DFT results

formula; symmetry; case; functional; remark; surface energy [J/m^2]; expt.
ordered Mg0.25Zn0.75Se(211) surface; #215; -; DFT-r2SCAN; -; 0.65; -
Li2Ta5Os3Ir3Al2Sn3; C2; (101) surface; DFT-r2SCAN; -; 2.24; -
Fe2 O3(011) surface; #44; -; DFT-r2SCAN; may be polar; 1.04; Fe2 O3 (R-3c): mean surface energy 1.35 J/m² (300 K)
D023 TiAl3(114) surface; #139; -; DFT-r2SCAN; -; 1.46; -
ScMg2Rh3; P-3m1; (10-13) surface; DFT-r2SCAN; -; 1.91; -
Ba3 In1 N1(210) surface; #221; -; DFT-r2SCAN; -; 0.36; -
Sc3HfOs8; P3m1; (11-20) surface; DFT-r2SCAN; -; 2.68; -
F1 Ga2 Lu1 Mg1 S6 Sr1(0001) surface; #149; -; r²SCAN+rVV10; -; 0.58; -
La1 Nb3 O9(001) surface; #33; -; DFT-PBEsol; may be polar; 1.04; -
CuZn2Al; Pmm2; (011) surface; DFT-r2SCAN; -; 0.74; -
Cu1 Ge1 K1(100) surface; #198; -; DFT-r2SCAN; -; 0.43; -
Cd7 Cu1 Ga1 Mg23 O32(010) surface; #8; -; DFT-r2SCAN; -; 1.44; -
edgarbaileyite (Hg6Si2O7); -; (010) surface; DFT-r2SCAN; -; 0.25; -
MgZnSnIrSbO8; P2; (110) surface; DFT-r2SCAN; may be polar; 1.25; -
B2 Fe2 Ge1(041) surface; #65; -; DFT-r2SCAN; -; 0.76; -
Ag1 Be1 Ga1 O3(10-14) surface; #160; -; DFT-r2SCAN; -; 1.19; -
Cd1 Ir1 Li1 Pd3 Zn2(010) surface; #67; -; DFT-r2SCAN; -; 1.36; -
Mo1 Ta1 Ti1(11-20) surface; #156; -; DFT-r2SCAN; -; 2.49; -
Mg3Zn5Pt4O16; P2/m; (10-1) surface; DFT-r2SCAN; -; 1.31; -
Hf7N; P63/mmc; (10-17) surface; DFT-r2SCAN; -; 1.98; -
Mo1 O3(010) surface; #9; -; DFT-r2SCAN; -; 0.59; -
Rb3SbTe4; Pnma; (010) surface; r²SCAN+rVV10; -; 0.23; -
N6 Re3 Sc1(10-13) surface; #182; -; DFT-r2SCAN; may be polar; 2.10; -
Hg2SnSe4; I-4; (100) surface; r²SCAN+rVV10; -; 0.55; -